AlRu3Mo4 (P4/mmm, No. 123) by PET-OMAD-S (machine-learned potential) -> K0 243 GPa